DFT results

We ran PBEsol on Ba₃Au₄Sn₄ (Immm) and found that its density is 8.88 g/cm³, its energy above competing phases is 34 meV/atom and its states at Fermi level is 0.51 per eV per atom.

We ran r2SCAN on Gd₃GaO₆ (R-3) and found that its density is 7.55 g/cm³, its energy above competing phases is 64 meV/atom and its cohesive energy is 6.46 eV/atom.

We ran r2SCAN on PaIn (P4/mmm) and found that its density is 11.54 g/cm³, its energy above competing phases is 85 meV/atom, its cohesive energy is 4.43 eV/atom and its states at Fermi level is 1.47 per eV per atom.

When Y₂C₂Te (C2/c) is calculated with r2SCAN, the density is 5.41 g/cm³, the energy above competing phases is 29 meV/atom, the cohesive energy is 6.07 eV/atom and the states at Fermi level is 0.20 per eV per atom.